{"compound": "cubic Co3SnN", "space_group": "Fd-3m, #227", "method": "r2SCAN", "calculated band gap [eV]": 0.0}